monoclinic strontium tantalum vanadium oxide (SrTa2V2O11) (Cm, #8) by r2SCAN -> Δa/a0 in percent at a ΔV/V0 of 1% 0.29, percent change in lattice parameter b per 1% change in volume 0.19, per cent change in c-axis length for a unit-cell volume change of 1 per cent 0.54
Y3CuSiSe7 (P63) by r2SCAN -> ω_max 454 1/cm, frequency of the uppermost LO branch as q → 0 450 1/cm, mean phonon frequency 160 1/cm, ΘD from the first moment of the phonon DOS 307 K, width of the widest forbidden frequency range between phonon bands 159 1/cm, ZPE 29.7 meV per atom
CaHf(PO4)2 (C2/m), electrons by r2SCAN + SOC -> thermoelectric power at 900 K and a carrier density of 1e+18 cm⁻³ -715 μV K⁻¹, thermoelectric power at 900 K and a carrier density of 1e+19 cm⁻³ -517 μV K⁻¹, thermoelectric power at 900 K and a carrier density of 1e+20 cm⁻³ -321 μV K⁻¹, thermoelectric power at 900 K and a carrier density of 1e+21 cm⁻³ -143 μV K⁻¹
TiSiO4 (F-43m) by r2SCAN -> formation energy -3.09 eV atom⁻¹